First-principles data

crystal	case	functional	remark	result
amorphous In-Ga-Zn-O (In:Ga:Zn = 3:2:1)	O atom (bonded to 2 In and 2 Ga; 3.61 Å from the defect) at an O vacancy holding one H (charge -1; as H on metal; the missing O was bonded to 1 In, 1 Ga and 1 Zn; nearest metals In at 1.7 Å, Ga at 1.8 Å, Ga at 2.7 Å, Ga at 3.1 Å and In at 3.7 Å)	r2SCAN	such values missed their lab check; a learned potential made the glass; metals trap two of the electrons, and in HSE06 such forms are almost never as stable as charge +1; includes a lasting rearrangement of the glass; the sign means little, as η is near 1	quadrupole coupling C_Q of ¹⁷O 2.36 MHz; field-gradient asymmetry η 0.94
amorphous In-Ga mixed oxide with a molar In-to-Ga ratio of 1:2	O atom (bonded to 3 Ga at 1.84 to 1.98 Å), defect-free, quenched sample 7	HSE06 on r²SCAN geometries	such values missed their lab check; a learned potential made the glass	quadrupole coupling C_Q of ¹⁷O 5.41 MHz